First-principles data

[LDA] BeO (wurtzite), Zn content 50% of cation sites, no applied stress, one SQS realization with cell contents Be24Zn24O48 (remark: not checked against measurements): a = 2.934 Å, lattice parameter c = 4.724 Å
[GGA-PBEsol] Mo (space group Im-3m), kink in the step along [1-11] on the (110) surface, unreconstructed, from the vicinal (17 14 -5) surface with kinks 11.7 Å apart and terraces 9.1 Å wide, mean over the Mo atoms with 8 neighbours within 3.25 Å: outward relaxation perpendicular to the vicinal surface relative to the bulk-terminated position = -0.19 Å, mean bond strain with respect to the bulk crystal = -3.0 %, centre of the occupied d band (ε_d − E_F) = -2.22 eV
[transition-state theory on HSE06-D3(BJ)//r²SCAN+rVV10] amorphous SiO2 with a methylated surface, used as a model of SiOCH, having 2.8 Si-CH3 and 1.4 OH per square nanometer, reaction O-H* + Ru(C6H6)(chd) → O-Ru(C6H6)(chd·H)* (Ru(C6H6)(chd) = (benzene)(1,3-cyclohexadiene)ruthenium), 1.45 nm² supercell, gas pressure 10 Pa (remark: r2SCAN+rVV10 missed its lab check on sticking probabilities; a lower path may exist; one patch of a glass that a learned potential made; the slab may have a lower form): Arrhenius activation energy E_a with the adsorbed state as initial state, T = 250 °C = 1.08 eV, log10 of the first-order rate constant for reaction of the adsorbed species, in s⁻¹, at 250 °C = 1.3, log10 k_r (reverse reaction, k_r in s⁻¹) at 250 °C = 5.0, log10 of the gross forward rate per site in s⁻¹ at 250 °C, not corrected for the reverse reaction = -5.1
[harmonic transition-state theory on optB88-vdW//rev-vdW-DF2] CCHCHCHC(a) → CHCHCHC(a) + C(a), Mo3Si(110), Si termination (remark: the same calculation in rev-vdW-DF2 missed its lab check on barriers; the barrier may be too low, as DFT didn't follow the whole path): log₁₀ of the forward rate constant k_f (s⁻¹) at 200 °C = -2.7, log₁₀ of the forward rate constant k_f (s⁻¹) at 300 °C = 0.0, log₁₀ of the forward rate constant k_f (s⁻¹) at 400 °C = 2.0, log10 of the reverse rate coefficient in s⁻¹ per surface site at 300 °C, for unit coverages of the reacting species = 6.7
[r²SCAN] Cu (space group Fm-3m), F-H pair (F on Cu's site and interstitial H), 108-site supercell, 2.76 Å apart, sharing 3 host neighbours, H beside 6 Cu: excess relaxation volume of the pair over the two separated defects combined = 0.1 Å3, max. displacement of a matrix atom = 0.09 Å, net Bader charge of fluorine = -0.75 e, minimum F-Cu distance = 2.26 Å, F off-site displacement = 0.41 Å, net Bader charge of hydrogen = -0.30 e
[PBE0-D3(BJ)/SMD//B3LYP-D4] the aqueous cleavage of the Si-N bond of Si(OSiH3)2(NH2)-NHSiH3 (a cluster model of silicon oxynitride) by HF2⁻, 3 further explicit waters, etchant at 1 mol/L, associative path (remark: this method missed its lab check): free energy of adduct intermediate IM3 with respect to the isolated reactants at 25 °C = 11.5 kJ mol⁻¹, Gibbs free energy of the fourth transition state (H transfer) relative to the separated reactants at 25 °C = 23.2 kJ mol⁻¹, G(INT4, adduct) − G(separated reactants) at 25 °C = 27.1 kJ mol⁻¹, Gibbs energy change from the separated reactants to the fifth transition state (Si–N bond rupture) at 25 °C = 31.8 kJ mol⁻¹, ΔG(separated reactants → product complex) at 25 °C = -33.4 kJ mol⁻¹
[GGA-PBEsol] cation–anion codoped Pca2₁ ZrO2 (Ga on 6.25% of cation sites, F on 3.12% of anion sites), no applied stress, one SQS realization with cell contents Zr30Ga2O62F2 (remark: not checked against measurements): theoretical band gap (counting any defect levels) = 3.91 eV
[r²SCAN] hafnon (hafnium silicate), V_{Hf} defect, in the q = 0 charge state (remark: such values missed their lab check): Si 2p ΔBE (initial state, defective minus perfect crystal, 2-atom average at 3.6 Å from the defect center) = -0.55 eV
[TASK] Ga vacancy near the interface of Al2O3 on GaN(0001), interface 1: Ga-polar GaN(0001) against Al2O3, site 6.1 Å into GaN with 4 N neighbours (remark: one site in one model; a broken-symmetry spin state; the same calculation in HSE06 missed its lab check): effective correlation energy U_eff at charge state 0 = 0.87 eV
[r²SCAN] the Σ11 (113)[1-10] symmetric tilt grain boundary in diamond-cubic C (remark: not checked against measurements): ideal work of separation = 8.05 J m-2
[HSE06 on r²SCAN geometries] non-crystalline InGaZnO4, O atom (bonded to 3 Ga; 2.84 Å from the defect) at an O vacancy holding one H (charge -1; as H on metal; the missing O was bonded to 2 Ga and 1 Zn; nearest metals Ga at 1.9 Å, Zn at 2.5 Å, Ga at 2.9 Å, Ga at 3.1 Å and In at 3.6 Å) (remark: such values missed their lab check; a learned potential made the glass; metals trap two of the electrons, and in HSE06 such forms are almost never as stable as charge +1; includes a lasting rearrangement of the glass): oxygen-17 quadrupolar coupling C_Q = 4.80 MHz
[rev-vdW-DF2] bond scission of adsorbed CH3C(CH2)OH that gives CH3C(CH)OH* and H* on nickel (111) (remark: not checked against measurements): reaction energy at infinite separation of the adsorbed species = -0.17 eV
[HSE06 on r²SCAN geometries] a-InGaZnO (In:Ga:Zn = 4:1:1), O atom (bonded to 4 In; 3.20 Å from the defect) at an O vacancy holding one H (charge -1; as H on metal; the missing O was bonded to 3 In and 1 Zn; nearest metals Zn at 1.6 Å, In at 2.1 Å, In at 2.2 Å, In at 3.6 Å and In at 3.7 Å) (remark: such values missed their lab check; a learned potential made the glass; it may ionize in a larger cell; metals trap two of the electrons, and in HSE06 such forms are almost never as stable as charge +1; includes a lasting rearrangement of the glass): oxygen-17 quadrupolar coupling C_Q = -2.89 MHz
[DD-r²SCAN] rutile tin dioxide, V_{O}–In_{Sn} pair, most stable configuration of each charge state (remark: not checked against measurements): lowest eigenvalue of the elastic dipole tensor in charge state +1, with the Fermi level at the VBM (positive for lattice expansion) = -2.0 eV, elastic dipole tensor, middle principal component, q = +1, E_F at VBM, positive if the defect expands the lattice = 8.5 eV, largest eigenvalue of the defect force-dipole tensor at charge +1, with the Fermi level at the valence band edge (positive when the defect expands the lattice) = 12.1 eV
[LAK on r²SCAN geometries] a-InGaZnO (In:Ga:Zn = 2:2:1), O atom (bonded to 2 In and 1 Ga; 3.64 Å from the defect) at interstitial H (charge -1; as a hydroxyl; nearest metals In at 2.6 Å, In at 2.8 Å, In at 2.9 Å, Ga at 3.0 Å and In at 3.1 Å) (remark: such values missed their lab check; a learned potential made the glass; the structure isn't a minimum in HSE06; metals trap two of the electrons, and in HSE06 such forms are almost never as stable as charge +1; includes a lasting rearrangement of the glass): oxygen-17 quadrupolar coupling C_Q = 4.39 MHz
[RPBE-D3//r²SCAN+rVV10] SiMe2(NMe2)2 adsorbed on bare bixbyite Y2O3(111), coverage 0.52 per nm², intact (remark: not checked against measurements): E_ads (negative for stable adsorption) = -1.47 eV